Calculations on InAlN2 in Pna21 with r2SCAN meta-GGA yield a band gap's slope at 300 K (by vibrations at a fixed lattice) of -0.34 meV/K, a band gap's zero point shift (by vibrations at a fixed lattice) of -208 meV and a band gap's shift at 300 K (by vibrations at a fixed lattice) of -263 meV. With r2SCAN meta-GGA, we obtain for AgAlSi3O8 in P-1 a band gap's slope at 300 K (by vibrations at a fixed lattice) of -1.40 meV/K, a band gap's zero point shift (by vibrations at a fixed lattice) of -769 meV and a band gap's shift at 300 K (by vibrations at a fixed lattice) of -1068 meV. Calculations on In3AlN4 in Cm with r2SCAN meta-GGA yield a band gap's slope at 300 K (by vibrations at a fixed lattice) of -0.25 meV/K, a band gap's zero point shift (by vibrations at a fixed lattice) of -123 meV and a band gap's shift at 300 K (by vibrations at a fixed lattice) of -167 meV. Calculations on luzonite-type InGa3P4 in P-43m with r2SCAN meta-GGA yield a band gap's slope at 300 K (by vibrations at a fixed lattice) of -0.30 meV/K, a band gap's zero point shift (by vibrations at a fixed lattice) of -59 meV and a band gap's shift at 300 K (by vibrations at a fixed lattice) of -120 meV. Calculations on CuPt-ordered GaAlAs2 with r2SCAN meta-GGA yield a band gap's slope at 300 K (by vibrations at a fixed lattice) of -0.32 meV/K, a band gap's zero point shift (by vibrations at a fixed lattice) of -49 meV and a band gap's shift at 300 K (by vibrations at a fixed lattice) of -119 meV. With r2SCAN meta-GGA, we obtain for Ba3TeSe2 in Immm a band gap's slope at 300 K (by thermal expansion) of 0.08 meV/K, a band gap's zero point shift (by thermal expansion) of 6 meV and a band gap's shift at 300 K (by thermal expansion) of 26 meV. Calculations on zinc-blende BP in F-43m with r2SCAN meta-GGA yield a band gap's slope at 300 K of -0.12 meV/K, a band gap's zero point shift of -97 meV, a band gap's shift at 300 K of -114 meV, a band gap's change from 0 to 300 K of -17 meV and a mean electronic permittivity of 8.70. As measured, it has an electronic permittivity of 8.2 (zinc-blende). Calculations on MgHg2CdS4 in I-42m with r2SCAN meta-GGA yield a band gap's slope at 300 K (by vibrations at a fixed lattice) of -0.19 meV/K, a band gap's zero point shift (by vibrations at a fixed lattice) of -86 meV and a band gap's shift at 300 K (by vibrations at a fixed lattice) of -113 meV. Calculations on kesterite Ag2ZnSnS4 with r2SCAN meta-GGA yield a band gap's slope at 300 K (by thermal expansion) of -0.02 meV/K, a band gap's zero point shift (by thermal expansion) of -9 meV and a band gap's shift at 300 K (by thermal expansion) of -11 meV. Calculations on GaAl3P4 in P-43m with r2SCAN meta-GGA yield a band gap's slope at 300 K of -0.32 meV/K, a band gap's zero point shift of -86 meV, a band gap's shift at 300 K of -144 meV, a band gap's change from 0 to 300 K of -58 meV and a mean electronic permittivity of 7.80. With r2SCAN meta-GGA, we obtain for HgCd3S4 in P-43m a band gap's slope at 300 K of -0.22 meV/K, a band gap's zero point shift of -82 meV, a band gap's shift at 300 K of -119 meV, a band gap's change from 0 to 300 K of -37 meV and a mean electronic permittivity of 6.30. Calculations on zinc-blende CdS with r2SCAN meta-GGA yield a band gap's slope at 300 K (by vibrations at a fixed lattice) of -0.44 meV/K, a band gap's zero point shift (by vibrations at a fixed lattice) of -85 meV and a band gap's shift at 300 K (by vibrations at a fixed lattice) of -184 meV. Calculations on hexagonal GaTe in P63/mmc with r2SCAN meta-GGA yield a band gap's slope at 300 K (by vibrations at a fixed lattice) of -0.23 meV/K, a band gap's zero point shift (by vibrations at a fixed lattice) of -29 meV and a band gap's shift at 300 K (by vibrations at a fixed lattice) of -84 meV. With r2SCAN meta-GGA, we obtain for beta-Si3N4 a band gap's slope at 300 K (by thermal expansion) of -0.02 meV/K, a band gap's zero point shift (by thermal expansion) of -30 meV and a band gap's shift at 300 K (by thermal expansion) of -32 meV. Calculations on monoclinic Cu2SiS3 in Cc with r2SCAN meta-GGA yield a band gap's slope at 300 K (by vibrations at a fixed lattice) of -0.37 meV/K, a band gap's zero point shift (by vibrations at a fixed lattice) of -109 meV and a band gap's shift at 300 K (by vibrations at a fixed lattice) of -171 meV. Calculations on MgZn3S4 in I-42m with r2SCAN meta-GGA yield a band gap's slope at 300 K of -0.59 meV/K, a band gap's zero point shift of -153 meV, a band gap's shift at 300 K of -265 meV, a band gap's change from 0 to 300 K of -112 meV and a mean electronic permittivity of 5.00. Calculations on Ruddlesden-Popper Ba2SnO4 in I4/mmm with r2SCAN meta-GGA yield a band gap's slope at 300 K (by thermal expansion) of -0.28 meV/K, a band gap's zero point shift (by thermal expansion) of -52 meV and a band gap's shift at 300 K (by thermal expansion) of -110 meV. With r2SCAN meta-GGA, we obtain for zinc-blende BN a band gap's slope at 300 K of -0.12 meV/K, a band gap's zero point shift of -436 meV, a band gap's shift at 300 K of -447 meV, a band gap's change from 0 to 300 K of -11 meV and a mean electronic permittivity of 4.50. When it is measured, the electronic permittivity is 4.5 (cubic, 300 K). Calculations on wurtzite ZnS in P63mc with r2SCAN meta-GGA yield a band gap's slope at 300 K (by vibrations at a fixed lattice) of -0.46 meV/K, a band gap's zero point shift (by vibrations at a fixed lattice) of -103 meV and a band gap's shift at 300 K (by vibrations at a fixed lattice) of -196 meV. With r2SCAN meta-GGA, we obtain for ZnAl2Te2Se2 in C2 a band gap's slope at 300 K (by vibrations at a fixed lattice) of -0.52 meV/K, a band gap's zero point shift (by vibrations at a fixed lattice) of -87 meV and a band gap's shift at 300 K (by vibrations at a fixed lattice) of -199 meV. With r2SCAN meta-GGA, we obtain for MgSiAsP in Cc a band gap's slope at 300 K of -0.25 meV/K, a band gap's zero point shift of -61 meV, a band gap's shift at 300 K of -102 meV, a band gap's change from 0 to 300 K of -41 meV and a mean electronic permittivity of 8.20. Calculations on Mg2GaO2(BO3) in Pbam with r2SCAN meta-GGA yield a band gap's slope at 300 K of -0.95 meV/K, a band gap's zero point shift of -739 meV, a band gap's shift at 300 K of -878 meV, a band gap's change from 0 to 300 K of -139 meV and a mean electronic permittivity of 3.10. Calculations on AgCuGa2Se4 in I-4 with r2SCAN meta-GGA yield a band gap's slope at 300 K of -0.10 meV/K, a band gap's zero point shift of -44 meV, a band gap's shift at 300 K of -52 meV, a band gap's change from 0 to 300 K of -8 meV and a mean electronic permittivity of 8.90. With r2SCAN meta-GGA, we obtain for SrZrN2 in R-3m a band gap's slope at 300 K (by thermal expansion) of 0.05 meV/K, a band gap's zero point shift (by thermal expansion) of 9 meV and a band gap's shift at 300 K (by thermal expansion) of 20 meV.